Simulation summary

| crystal | functional | remark | result |
|---|---|---|---|
| Nb (110)/quartz-structured SiO₂ (0001) interface | r2SCAN+rVV10 with HSE06 band edges | - | electron Schottky barrier 2.19 eV |
| Y₂In/AlN (0001) | r2SCAN with HSE06 band edges | this method failed its lab check | electron Schottky barrier 3.10 eV; hole Schottky barrier 2.50 eV |